DFT results

* Hg6MgS7 (space group R3m, #160): DFT-PBEsol formation energy -0.35 eV per atom
* NiPtCu3 (space group Imm2): DFT-r2SCAN formation energy -0.05 eV per atom
* Al3CuRh4 (space group R-3m, #166): DFT-PBEsol formation energy -0.85 eV per atom
* Al4Ni7Pd (space group Pm, #6): DFT-HSE06 formation energy -0.56 eV per atom
* C4MoZr4 (space group I4/m, #87): PET-OMat-S (machine-learned potential) formation energy -0.73 eV per atom
* BaCaTe2 (space group P4/mmm, #123): DFT-PBEsol formation energy -1.64 eV per atom
* LaYAl2O6 (space group P-3m1): DFT-HSE06 formation energy -3.31 eV per atom
* CaLaTe4Y2 (space group P2/m, #10): DFT-HSE06 (remark: doubtful: it includes the strain energy of another functional's geometry) formation energy -1.66 eV per atom
* Al3Se2 (space group R-3m, #166): MACE-MPA-0 (machine-learned potential) formation energy -0.31 eV per atom
* C14H14Cl2N2OHg (space group P-1, #2): DFT (LDA) (remark: doubtful: it includes the strain energy of another functional's geometry) formation energy -0.23 eV per atom
* BO3Rh (space group R-3c, #167): TM formation energy -1.61 eV per atom
* Sr3AsClBr2 (space group P4/mmm): LAK formation energy -2.23 eV per atom
* Hf3N2Te2Zr (space group P3m1, #156): DFT-HSE06 formation energy -1.12 eV per atom
* Co4TaZr3 (space group Pmmm, #47): BEEF-vdW (remark: doubtful: it includes the strain energy of another functional's geometry) formation energy -0.22 eV per atom
* Al3Co8Fe4Si (space group Pm-3m, #221): DFT-PBEsol formation energy -0.37 eV per atom
* BGaIn2N4 (space group I-42m, #121): DFT-r2SCAN formation energy -0.24 eV per atom
* Pd2Te3 (space group R-3m, #166): DFT (LDA) formation energy -0.33 eV per atom
* IrSnTe4 (space group P2/m): HSE06+D3(BJ) formation energy -0.34 eV per atom
* Pt2Si4Ti3 (space group P3m1, #156): DFT-r2SCAN formation energy -0.49 eV per atom
* MgLaCuAsP (space group Cm): DFT-PBEsol formation energy -0.88 eV per atom
* GaPdV (space group P63/mmc, #194): rMS-RPBEl (remark: not the ground state; doubtful) formation energy -0.39 eV per atom
* Ga4Mg3Pt2 (space group C2/m, #12): DFT-PBEsol formation energy -0.55 eV per atom
* InNi2 (space group Pnma, #62): DFT-r2SCAN formation energy -0.06 eV per atom
* Si2Te (space group Cmcm): DFT (LDA) formation energy 0.03 eV per atom